Relaxed structures from a DFT study of these cases:
- an O vacancy with added 2 H near the interface of SiO2 on GaN(1-100)
- an O vacancy near the interface of SiO2 on GaN(1-100)

They can include metastable forms and reference structures, such as a clean host or a free molecule. Learned potentials proposed many of the starting structures, and made any amorphous part.

A periodic cell (Ga80H6N80O69Si35), relaxed in r2SCAN:
270
Lattice="12.7344 0 0 0 10.3688 0 -0.7418 0.9081 25.2844" pbc="T T T"
N 10.882 4.734 0.389
Ga 10.895 2.761 0.575
N 4.571 4.87 0.647
Ga 10.924 7.965 0.627
Ga 1.382 8.071 0.608
N 10.841 9.921 0.632
N 1.457 10.06 0.584
Ga 1.396 2.823 0.668
N 7.702 4.647 0.689
N 1.389 4.776 0.656
Ga 7.721 8.046 0.667
Ga 4.586 2.911 0.796
Ga 4.54 8.091 0.795
N 4.616 10.044 0.81
Ga 7.721 2.731 0.924
N 7.689 10.013 0.882
Ga 12.511 0.267 1.48
Ga 9.328 5.394 1.529
Ga 12.471 5.451 1.452
N 12.501 2.217 1.554
Ga 2.956 5.508 1.594
N 9.325 7.341 1.59
N 12.533 7.403 1.57
Ga 9.334 0.243 1.705
Ga 2.979 0.31 1.679
N 9.393 2.187 1.705
N 2.972 2.26 1.668
Ga 6.164 5.457 1.659
N 2.912 7.45 1.663
N 6.151 7.399 1.669
Ga 6.142 0.296 1.822
N 6.106 2.234 1.82
N 12.487 4.811 3.329
Ga 12.496 2.85 3.397
N 2.957 4.834 3.427
N 9.326 4.801 3.397
Ga 9.323 7.999 3.429
Ga 12.513 8.033 3.405
N 12.514 9.998 3.355
Ga 9.353 2.85 3.502
Ga 2.954 2.88 3.49
N 6.139 4.826 3.489
Ga 6.145 8.028 3.507
Ga 2.932 8.052 3.49
N 2.957 10.008 3.483
N 9.329 9.957 3.503
Ga 6.136 2.878 3.596
N 6.135 9.976 3.593
Ga 10.923 5.444 4.322
Ga 1.334 5.455 4.323
N 10.923 7.392 4.337
Ga 1.341 0.273 4.353
Ga 4.529 0.274 4.446
Ga 7.753 0.254 4.442
Ga 10.943 0.251 4.354
N 1.343 2.229 4.359
N 4.524 2.228 4.444
N 7.76 2.213 4.436
N 10.944 2.206 4.386
Ga 7.752 5.449 4.382
Ga 4.533 5.468 4.394
N 1.341 7.404 4.382
N 4.532 7.413 4.405
N 7.746 7.393 4.402
Ga 1.349 2.859 6.198
Ga 10.914 2.853 6.212
N 1.344 4.813 6.172
N 4.543 4.817 6.228
N 7.734 4.809 6.22
N 10.9 4.805 6.173
Ga 1.354 8.035 6.22
Ga 4.539 8.04 6.25
Ga 7.729 8.035 6.244
Ga 10.904 8.034 6.172
N 1.357 9.994 6.191
N 10.919 9.989 6.191
Ga 4.537 2.865 6.262
Ga 7.742 2.856 6.261
N 4.537 9.991 6.259
N 7.734 9.987 6.263
Ga 2.938 0.256 7.149
Ga 9.339 0.259 7.14
Ga 12.506 0.263 7.11
N 2.935 2.213 7.131
N 12.498 2.213 7.117
Ga 9.326 5.446 7.139
Ga 12.486 5.447 7.108
Ga 2.932 5.456 7.123
Ga 6.142 5.454 7.149
N 9.332 7.397 7.135
N 12.476 7.392 7.085
Ga 6.131 0.26 7.165
N 6.141 2.219 7.165
N 9.333 2.215 7.168
N 2.949 7.405 7.158
N 6.133 7.404 7.169
Ga -0.25 2.847 8.942
N 12.469 4.793 8.949
Ga 12.471 8.042 8.911
N -0.232 9.993 8.933
Ga 2.947 2.855 8.952
Ga 6.136 2.862 8.993
Ga 9.313 2.859 9.004
N 2.938 4.809 8.956
N 6.142 4.814 8.992
N 9.306 4.806 8.986
Ga 2.949 8.025 9.027
Ga 6.12 8.04 9.025
Ga 9.328 8.037 8.971
N 2.959 9.981 8.976
N 6.13 9.994 8.993
N 9.325 9.994 8.972
N 1.347 2.18 9.821
N 1.281 7.4 9.788
N 4.542 2.197 9.888
N 10.909 2.217 9.908
Ga 7.73 5.435 9.945
Ga 10.896 5.435 9.913
Ga 1.324 5.468 9.853
Ga 4.533 5.485 9.874
N 7.744 7.386 9.889
N 10.918 7.384 9.889
Ga 1.362 10.583 9.884
Ga 4.534 10.59 9.935
Ga 7.723 10.644 9.878
Ga 10.934 10.628 9.865
N 7.714 2.236 9.958
N 4.552 7.43 10.011
Ga 1.329 2.872 11.585
Ga 4.515 2.93 11.652
Ga 10.921 2.867 11.733
N 1.317 4.796 11.696
N 4.497 4.866 11.696
Ga 1.486 7.917 11.716
Ga 10.989 8.018 11.71
Ga 7.796 8.053 11.685
N 1.399 9.924 11.699
N 7.733 10.009 11.687
N 10.963 9.969 11.671
Ga 7.703 2.879 11.802
N 7.723 4.815 11.828
N 10.861 4.81 11.77
N 4.54 9.969 11.779
Ga 4.548 8.019 12.012
Ga 2.869 5.912 12.369
N 2.925 2.252 12.521
N -0.191 2.134 12.592
N 9.322 2.179 12.62
N 9.383 7.455 12.646
Ga -0.184 10.51 12.645
Ga 9.36 10.614 12.555
Ga -0.248 5.403 12.68
Ga 6.072 5.471 12.681
N 6.338 7.393 12.748
Ga 6.153 10.539 12.691
Ga 2.932 10.562 12.714
N 6.062 2.17 12.769
Ga 9.319 5.478 12.802
N -0.229 7.339 12.801
H 9.38 2.452 13.603
N 3.645 7.171 13.564
Si 2.757 2.941 14.067
H 2.913 4.401 14.14
Si -0.058 2.788 14.199
O -0.23 4.373 14.205
O 5.816 4.462 14.225
Si 9.405 8.242 14.244
O -0.104 9.61 14.238
O 9.38 9.84 14.172
H 2.931 10.345 14.236
Si 5.805 2.894 14.319
O 6.212 9.611 14.27
Si 6.568 8.041 14.399
Si 12.305 8.051 14.429
O 9.366 4.989 14.573
O 1.441 2.414 14.794
O 4.153 2.437 14.905
O 10.771 7.748 14.925
O 11.604 1.935 15.04
O 8.06 7.725 14.959
Si 4.051 7.282 15.187
H 4.133 1.593 15.39
O 5.666 7.168 15.402
O 6.461 2.149 15.553
O 0.358 7.305 15.641
O 3.801 8.763 15.888
Si 9.284 4.689 16.149
O 3.311 6.143 16.089
O 7.817 4.098 16.513
Si 11.319 2.284 16.59
O 10.313 3.517 16.588
Si 7.208 2.678 16.903
O 8.216 1.462 17.118
O 9.532 5.852 17.235
O -0.021 2.715 17.273
Si 0.225 7.443 17.269
O 10.737 1.003 17.386
O 0.499 9.018 17.539
Si 3.961 9.066 17.466
Si 2.954 6.283 17.667
O 2.856 10.231 17.758
O 1.358 6.444 17.869
O 11.584 7.1 18.036
O 5.349 9.582 18.136
Si 9.333 1.087 18.193
O 6.277 2.862 18.191
O 3.68 7.637 18.196
O 3.534 5.005 18.456
Si 1.445 9.893 18.497
Si 10.17 6.512 18.56
Si 0.413 2.425 18.804
O 8.949 10.092 18.884
O 0.718 0.858 18.994
O 1.707 3.288 19.096
O 9.081 7.581 19.077
O 9.427 2.294 19.273
Si 3.112 3.867 19.53
O 4.178 2.666 19.599
Si 5.773 2.452 19.672
O 1.82 8.956 19.734
Si 5.68 9.746 19.738
O 11.979 2.907 19.791
O 10.43 5.593 19.897
Si 8.597 8.882 19.874
O 6.102 0.917 20.004
O 6.987 8.859 20.14
Si 10.581 2.407 20.415
O 4.341 9.412 20.611
O 6.457 3.345 20.837
O 10.833 0.911 20.938
O 3.201 7.1 20.94
Si 2.905 8.673 20.881
O 3.019 4.506 21.002
O 8.13 5.359 21.114
O 5.388 5.703 21.229
O 9.457 9.06 21.246
Si 9.736 5.101 21.29
O 10.061 3.516 21.46
Si 6.683 4.772 21.561
Si 3.798 5.777 21.596
O 12.076 9.004 21.769
Si 10.724 9.918 21.804
O 2.079 9.108 22.187
O 10.31 5.793 22.674
Si 0.59 9.293 22.8
O 0.332 10.888 23.094
O 6.733 4.71 23.179
O 3.439 5.769 23.18
O 10.546 10.455 23.31
O 2.631 0.928 23.826
O 8.212 11.07 23.803
O 8.256 6.668 23.937
O 5.425 11.109 23.864
Si 9.862 6.501 24.077
O 5.609 6.839 24.1
Si 1.095 1.315 24.246
O 0.528 8.44 24.164
Si 9.743 1.066 24.274
O 10.087 2.632 24.344
O 0.776 2.877 24.347
Si 6.895 5.9 24.25
O 10.44 7.957 24.34
Si 4.026 6.646 24.389
H 6.997 8.768 24.441
Si 6.859 1.198 24.526
Si 4.03 1.338 24.487
O 4.078 2.935 24.533
O 3.467 8.129 24.514
O 6.955 2.77 24.647
H 0.684 6.029 24.977

A periodic cell (Ga80H6N80O69Si35, charge +1, net moment 1 μB), relaxed in r2SCAN:
270
Lattice="12.7344 0 0 0 10.3688 0 -0.7418 0.9081 25.2844" pbc="T T T"
N 10.885 4.722 0.401
Ga 10.898 2.749 0.584
N 4.571 4.859 0.632
Ga 10.926 7.954 0.636
Ga 1.388 8.059 0.601
N 10.843 9.909 0.644
N 1.457 10.047 0.584
Ga 1.399 2.81 0.668
N 7.704 4.635 0.69
N 1.391 4.764 0.658
Ga 7.728 8.034 0.678
Ga 4.588 2.899 0.792
Ga 4.544 8.079 0.794
N 4.617 10.032 0.816
Ga 7.724 2.719 0.931
N 7.691 10 0.892
Ga 12.515 0.257 1.484
Ga 9.33 5.383 1.535
Ga 12.476 5.441 1.457
N 12.506 2.207 1.561
Ga 2.961 5.497 1.589
N 9.332 7.33 1.606
N 12.541 7.393 1.574
Ga 9.336 0.232 1.715
Ga 2.98 0.299 1.68
N 2.975 2.25 1.671
N 9.397 2.176 1.715
Ga 6.164 5.445 1.653
N 2.916 7.438 1.664
N 6.153 7.388 1.675
Ga 6.143 0.285 1.827
N 6.107 2.224 1.824
N 12.495 4.805 3.338
Ga 12.503 2.843 3.401
N 2.963 4.827 3.429
N 9.335 4.794 3.409
Ga 9.332 7.991 3.443
Ga 12.521 8.026 3.408
N 12.519 9.991 3.365
Ga 9.36 2.842 3.509
Ga 2.959 2.872 3.49
N 6.144 4.818 3.49
Ga 2.936 8.044 3.49
Ga 6.149 8.019 3.511
N 9.336 9.948 3.517
N 2.96 10.001 3.49
Ga 6.141 2.87 3.597
N 6.14 9.968 3.603
Ga 1.343 5.449 4.325
Ga 10.933 5.44 4.328
Ga 7.758 0.247 4.449
Ga 10.95 0.245 4.362
Ga 1.345 0.269 4.357
Ga 4.533 0.267 4.449
N 1.348 2.225 4.369
N 7.766 2.206 4.444
N 10.951 2.201 4.398
Ga 7.758 5.442 4.383
Ga 4.539 5.462 4.393
N 1.347 7.399 4.395
N 4.535 7.406 4.416
N 7.751 7.386 4.414
N 10.937 7.388 4.359
N 4.529 2.22 4.451
Ga 1.355 2.858 6.202
Ga 10.924 2.853 6.218
N 1.355 4.813 6.184
N 4.552 4.813 6.235
N 7.746 4.805 6.229
N 10.919 4.807 6.187
Ga 1.362 8.038 6.226
Ga 7.737 8.031 6.25
Ga 10.922 8.033 6.191
N 1.36 9.995 6.204
N 10.929 9.987 6.208
Ga 4.545 2.86 6.263
Ga 7.753 2.852 6.263
Ga 4.542 8.037 6.254
N 4.54 9.988 6.271
N 7.743 9.983 6.278
Ga 12.512 0.266 7.124
N 2.941 2.214 7.139
N 12.506 2.219 7.137
Ga 6.152 5.449 7.149
Ga 9.341 5.446 7.137
Ga 2.945 5.456 7.122
Ga 12.502 5.451 7.118
N 9.344 7.398 7.148
N 12.499 7.399 7.134
Ga 2.942 0.258 7.153
Ga 9.348 0.26 7.15
N 6.151 2.214 7.168
N 9.345 2.216 7.181
N 2.95 7.406 7.181
N 6.136 7.399 7.181
Ga 6.137 10.624 7.168
Ga -0.242 2.867 8.951
Ga 2.961 2.858 8.951
Ga 6.154 2.857 8.99
Ga 9.325 2.861 9.011
N -0.238 4.816 8.979
N 2.955 4.814 8.966
N 6.159 4.812 9
N 9.334 4.811 8.99
Ga 2.953 8.04 9.035
Ga 6.124 8.033 9.026
Ga 9.335 8.047 8.971
Ga -0.235 8.053 8.955
N -0.227 10.003 8.961
N 2.95 9.989 8.992
N 6.133 9.984 9.003
N 9.338 10.002 8.996
N 1.356 2.217 9.836
N 4.555 2.188 9.873
N 10.925 2.234 9.934
Ga 7.756 5.436 9.933
Ga 1.363 5.484 9.861
Ga 4.55 5.464 9.878
Ga 10.91 5.45 9.916
N 1.321 7.417 9.9
N 7.751 7.389 9.891
N 10.928 7.403 9.915
Ga 1.36 10.624 9.892
Ga 4.538 10.59 9.931
Ga 7.724 10.647 9.888
Ga 10.94 10.646 9.891
N 7.728 2.236 9.964
N 4.537 7.409 10.022
Ga 1.365 2.892 11.6
Ga 4.571 2.854 11.653
N 4.566 4.799 11.696
N 1.388 4.857 11.718
Ga 7.774 8.065 11.679
Ga 10.946 8.062 11.711
N 1.353 10.025 11.728
N 7.723 10.013 11.703
N 10.963 10.011 11.726
Ga 7.706 2.87 11.815
Ga 10.923 2.888 11.753
N 7.783 4.812 11.805
N 10.896 4.834 11.789
Ga 1.439 8.059 11.789
N 4.529 9.967 11.779
Ga 4.537 8.011 11.945
N 2.939 2.256 12.514
N -0.165 2.246 12.641
N 9.335 2.194 12.644
Ga -0.22 5.433 12.645
Ga 3.004 5.492 12.606
Ga 9.331 10.632 12.587
Ga 6.154 5.439 12.66
N 6.294 7.376 12.706
N 9.363 7.468 12.666
Ga -0.198 10.607 12.7
Ga 2.939 10.587 12.726
Ga 6.136 10.559 12.711
N 6.081 2.173 12.76
Ga 9.335 5.484 12.81
N -0.241 7.37 12.823
N 3.444 7.152 13.395
H 9.37 2.473 13.627
H 2.852 4.414 14.027
Si 2.881 2.871 14.107
Si 0.012 2.91 14.246
O 5.969 4.486 14.203
O 9.324 9.837 14.202
H 2.87 10.35 14.234
Si 5.767 2.913 14.341
O -0.109 4.53 14.276
Si 9.327 8.243 14.264
O -0.105 9.626 14.299
O 6.166 9.58 14.258
Si 6.494 8.012 14.357
Si 12.203 8.103 14.382
O 9.431 5.031 14.589
O 1.497 2.514 14.824
O 4.239 2.564 14.86
O 11.644 2.051 15.043
O 7.978 7.687 14.952
O 10.722 7.784 14.959
Si 3.897 7.284 15.052
O 5.504 7.117 15.258
H 0.272 6.183 15.406
O 6.606 2.185 15.476
O 0.248 7.142 15.65
O 3.684 8.747 15.771
O 3.138 6.146 15.956
Si 9.294 4.725 16.164
Si 11.323 2.329 16.604
O 10.329 3.567 16.618
O 7.842 4.152 16.554
Si 7.223 2.708 16.874
O 8.218 1.49 17.155
O 9.586 5.91 17.223
O -0.021 2.763 17.29
Si 3.937 9.056 17.35
O 10.742 1.024 17.354
Si 0.197 7.417 17.419
O 0.539 8.975 17.41
Si 2.936 6.241 17.577
O 2.848 10.215 17.695
O 1.324 6.364 17.847
O 5.335 9.528 18.025
O 6.261 2.916 18.139
O 3.644 7.608 18.061
Si 9.348 1.09 18.197
O 11.563 7.144 18.154
O 3.518 4.962 18.341
Si 1.45 9.879 18.429
Si 10.126 6.502 18.618
Si 0.42 2.408 18.805
O 0.683 0.818 18.912
O 9.001 10.065 18.858
O 1.73 3.236 19.095
O 9.033 7.556 19.122
O 9.464 2.28 19.289
Si 3.125 3.866 19.485
Si 5.789 2.468 19.615
O 4.196 2.683 19.592
O 1.781 8.897 19.646
Si 5.654 9.755 19.629
O 12.011 2.875 19.822
O 6.105 0.916 19.873
O 10.422 5.559 19.914
Si 8.572 8.897 19.875
O 6.956 8.88 20.078
Si 10.606 2.383 20.441
O 4.291 9.462 20.485
O 6.481 3.32 20.809
Si 2.887 8.685 20.811
O 3.01 4.564 20.924
O 3.254 7.131 20.888
O 10.848 0.884 20.951
O 8.143 5.328 21.135
O 5.405 5.681 21.199
Si 9.742 5.069 21.323
O 9.418 9.072 21.255
O 10.086 3.49 21.486
Si 6.688 4.741 21.556
Si 3.817 5.798 21.559
O 12.055 8.979 21.775
Si 10.707 9.898 21.82
O 2.054 9.119 22.109
O 10.329 5.775 22.689
Si 0.586 9.286 22.784
O 3.446 5.788 23.139
O 0.331 10.879 23.085
O 6.713 4.687 23.175
O 10.545 10.438 23.325
O 2.632 0.902 23.828
O 8.213 11.058 23.812
O 8.262 6.634 23.931
O 5.427 11.094 23.872
Si 9.867 6.484 24.09
O 5.615 6.827 24.095
O 0.557 8.435 24.149
Si 1.095 1.299 24.244
Si 6.894 5.878 24.247
Si 9.742 1.055 24.286
O 0.781 2.862 24.349
O 10.439 7.943 24.349
O 10.088 2.62 24.353
Si 4.029 6.641 24.372
Si 6.86 1.186 24.534
Si 4.029 1.321 24.489
O 4.072 2.918 24.531
O 3.473 8.124 24.507
H 7.017 8.745 24.454
O 6.956 2.758 24.655
H 0.684 6.016 24.978

A periodic cell (Ga80H6N80O69Si35, charge +1, net moment 1 μB), relaxed in r2SCAN:
270
Lattice="12.7344 0 0 0 10.3688 0 -0.7418 0.9081 25.2844" pbc="T T T"
N 10.898 4.705 0.414
Ga 10.909 2.732 0.59
N 4.578 4.839 0.63
Ga 10.938 7.938 0.646
Ga 1.397 8.045 0.602
N 10.855 9.892 0.645
N 1.466 10.034 0.597
Ga 1.408 2.796 0.681
N 7.717 4.614 0.698
N 1.4 4.749 0.668
Ga 7.742 8.017 0.691
Ga 4.597 2.882 0.8
Ga 4.554 8.059 0.797
N 4.625 10.014 0.827
Ga 7.736 2.701 0.943
N 7.702 9.984 0.904
Ga 12.524 0.24 1.491
Ga 9.342 5.365 1.542
Ga 12.486 5.426 1.466
N 12.515 2.19 1.573
Ga 2.972 5.482 1.592
N 9.347 7.313 1.625
N 12.553 7.378 1.587
Ga 9.351 0.213 1.72
Ga 2.989 0.283 1.688
N 2.985 2.234 1.683
N 9.41 2.158 1.725
Ga 6.174 5.427 1.651
N 2.924 7.423 1.673
N 6.162 7.37 1.685
Ga 6.152 0.267 1.835
N 6.116 2.207 1.834
Ga 12.514 2.826 3.409
N 2.974 4.813 3.437
N 9.35 4.778 3.421
N 12.508 4.789 3.35
Ga 12.535 8.011 3.42
N 12.531 9.975 3.375
Ga 9.375 2.825 3.517
Ga 2.97 2.857 3.499
N 6.155 4.804 3.497
Ga 2.944 8.028 3.498
Ga 6.161 8.002 3.518
Ga 9.354 7.974 3.46
N 9.354 9.931 3.527
N 2.969 9.985 3.501
Ga 6.152 2.855 3.604
N 6.151 9.951 3.612
Ga 1.354 5.433 4.335
Ga 10.949 5.424 4.341
Ga 7.773 0.232 4.45
Ga 10.966 0.227 4.375
Ga 1.355 0.254 4.366
N 1.359 2.209 4.381
N 7.778 2.191 4.45
N 10.965 2.184 4.412
Ga 4.549 5.447 4.399
Ga 7.77 5.427 4.388
N 1.359 7.384 4.416
N 4.542 7.392 4.428
N 7.765 7.37 4.422
N 10.961 7.373 4.39
Ga 4.542 0.252 4.454
N 4.539 2.206 4.461
Ga 1.364 2.842 6.212
Ga 10.942 2.836 6.23
N 1.366 4.798 6.198
N 4.559 4.802 6.247
N 7.759 4.793 6.239
N 10.94 4.793 6.204
Ga 1.373 8.024 6.245
Ga 10.957 8.015 6.226
N 1.37 9.98 6.216
N 10.953 9.969 6.227
Ga 4.554 2.849 6.269
Ga 7.768 2.839 6.266
Ga 4.548 8.025 6.263
Ga 7.759 8.017 6.252
N 4.548 9.974 6.279
N 7.76 9.968 6.28
Ga 2.952 5.441 7.136
Ga 9.357 5.431 7.146
Ga 12.52 5.435 7.142
N 2.951 2.203 7.151
N 6.164 2.204 7.169
N 9.358 2.201 7.185
N 12.521 2.199 7.157
Ga 6.163 5.436 7.152
N -0.197 7.385 7.206
N 2.954 7.392 7.209
N 6.149 7.386 7.174
N 9.366 7.381 7.157
Ga -0.204 10.612 7.152
Ga 2.949 10.616 7.157
Ga 6.152 10.615 7.159
Ga 9.365 10.614 7.152
Ga -0.228 2.845 8.97
Ga 2.961 2.846 8.961
Ga 9.342 2.847 9.014
Ga 6.17 2.853 8.986
N -0.218 4.803 9.002
N 2.954 4.804 8.985
N 6.162 4.806 9.01
N 9.35 4.796 8.997
Ga -0.184 8.026 9.047
Ga 6.148 8.029 9.003
Ga 9.369 8.031 8.977
N -0.202 9.974 8.996
N 2.959 9.979 8.998
N 6.145 9.978 8.993
N 9.354 9.985 8.994
Ga 2.959 8.034 9.054
N 1.368 2.184 9.858
N 4.566 2.198 9.871
N 10.934 2.214 9.943
Ga 7.77 5.425 9.931
Ga 10.924 5.43 9.94
Ga 1.37 5.463 9.905
Ga 4.552 5.455 9.883
N 7.767 7.377 9.868
N 10.95 7.382 9.949
Ga 1.381 10.588 9.929
Ga 4.553 10.604 9.906
Ga 7.74 10.639 9.874
Ga 10.946 10.624 9.904
N 7.74 2.227 9.959
N 4.552 7.402 9.993
N 1.402 7.405 10.088
Ga 1.353 2.869 11.617
Ga 7.784 8.06 11.646
Ga 4.574 2.864 11.651
N 1.358 4.827 11.745
N 4.539 4.822 11.722
N 4.535 9.981 11.743
N 7.723 10.006 11.683
N 10.95 9.978 11.728
Ga 7.72 2.858 11.808
Ga 10.931 2.869 11.767
N 7.781 4.799 11.8
N 10.899 4.815 11.797
Ga 4.595 8.044 11.843
Ga 10.946 8.031 11.76
N 1.393 9.954 11.773
Ga 1.391 8.032 11.994
N 2.95 2.255 12.505
N -0.163 2.168 12.622
Ga 2.951 5.442 12.64
N 6.261 7.369 12.624
Ga 9.328 10.61 12.598
N 6.084 2.176 12.741
N 9.337 2.174 12.65
Ga -0.242 5.408 12.739
Ga 6.16 5.421 12.652
N 9.326 7.445 12.659
Ga -0.21 10.559 12.702
Ga 2.967 10.605 12.723
Ga 6.145 10.572 12.679
Ga 9.339 5.463 12.815
N -0.252 7.354 12.89
N 3.124 7.36 13.124
H 9.366 2.455 13.633
H 2.932 4.387 14.05
Si 2.898 2.826 14.114
Si -0.011 2.803 14.24
O 5.971 4.475 14.196
O 6.09 9.573 14.209
O 9.184 9.804 14.198
H 2.91 10.405 14.232
Si 5.785 2.9 14.335
O -0.259 4.381 14.259
H 1.458 5.762 14.291
Si 6.394 8.004 14.273
Si 9.236 8.209 14.267
O -0.192 9.63 14.279
Si 12.165 8.092 14.51
O 9.452 5.036 14.584
O 1.505 2.49 14.804
O 4.262 2.526 14.858
Si 3.66 7.455 14.897
O 7.848 7.636 14.905
O 5.246 7.109 14.975
O 10.625 7.776 14.95
O 11.669 1.908 15.056
O 6.645 2.167 15.444
O 0.201 7.354 15.718
O 3.618 8.879 15.688
O 2.947 6.304 15.807
Si 9.359 4.702 16.158
O 7.897 4.128 16.506
Si 11.359 2.267 16.606
O 10.382 3.52 16.571
Si 7.265 2.699 16.843
O 8.233 1.466 17.138
O 9.622 5.863 17.243
O 0.028 2.682 17.273
Si 3.89 9.126 17.298
O 10.757 1.002 17.396
Si 0.126 7.539 17.35
Si 2.826 6.333 17.465
O 0.428 9.115 17.545
O 2.801 10.265 17.675
O 1.274 6.514 17.868
O 3.646 7.646 17.932
O 5.292 9.585 17.986
O 6.292 2.957 18.086
Si 9.347 1.067 18.201
O 3.446 5.021 18.156
O 11.518 7.237 18.167
Si 1.434 9.941 18.49
Si 10.139 6.52 18.623
Si 0.431 2.458 18.825
O 9.008 10.026 18.825
O 0.784 0.908 19.072
O 1.669 3.393 19.11
O 8.974 7.511 19.127
O 9.418 2.25 19.305
O 4.172 2.762 19.436
Si 3.117 3.97 19.366
Si 5.762 2.528 19.546
Si 5.639 9.814 19.589
O 1.833 8.934 19.663
O 6.083 0.98 19.817
O 11.956 2.915 19.768
O 10.449 5.583 19.93
Si 8.555 8.879 19.852
O 6.935 8.93 20.041
Si 10.588 2.382 20.426
O 4.303 9.551 20.49
O 6.423 3.377 20.762
O 3.108 4.66 20.813
Si 2.918 8.751 20.832
O 10.865 0.889 20.942
O 3.333 7.214 20.91
O 8.17 5.324 21.146
O 5.476 5.775 21.211
O 9.417 9.071 21.228
Si 9.77 5.071 21.324
O 10.086 3.485 21.485
Si 6.704 4.765 21.545
Si 3.882 5.86 21.531
O 12.06 8.98 21.772
Si 10.707 9.895 21.797
O 2.064 9.148 22.132
O 10.353 5.76 22.704
Si 0.585 9.289 22.786
O 3.484 5.781 23.109
O 0.32 10.878 23.105
O 6.716 4.672 23.169
O 10.535 10.422 23.309
O 2.635 0.89 23.843
O 8.217 11.044 23.823
O 8.276 6.61 23.942
O 5.433 11.075 23.886
Si 9.882 6.467 24.097
O 5.633 6.815 24.12
Si 6.906 5.854 24.249
O 0.557 8.43 24.151
Si 9.751 1.037 24.283
Si 1.1 1.291 24.255
O 10.099 2.602 24.362
O 0.793 2.855 24.363
Si 4.042 6.621 24.363
O 10.449 7.927 24.364
Si 6.866 1.171 24.544
Si 4.036 1.305 24.499
O 4.081 2.901 24.542
O 3.479 8.102 24.514
H 7.045 8.725 24.469
O 6.959 2.744 24.665
H 0.691 5.997 24.986
